HSE12 predicts that K3Cu3P2 (space group R-3m) has a computed largest energy gap near the Fermi level of 2.308 eV and a computed HOMO-LUMO energy gap ΔE<sub>HL</sub> of 2.308 eV.
rSCAN predicts that O replacing N in AlScY<sub>2</sub>N<sub>4</sub> (space group No. 82) (25% O) has a computed largest energy gap near the Fermi level of 1.310 eV and a computed HOMO-LUMO energy gap ΔE<sub>HL</sub> of 0.000 eV.